* Ta2Ni2RuSi in Cmcm: r2SCAN meta-GGA net magnetic moment μ 0.00 μB/atom
* TiNiAl in Cmcm: r2SCAN meta-GGA net magnetic moment μ 0.35 μB/atom
* Heusler Pd₂HfIn: r2SCAN meta-GGA net magnetic moment μ 0.00 μB/atom
* Sr₂SiB₂O₇ in No. 113: r2SCAN meta-GGA net magnetic moment μ 0.00 μB/atom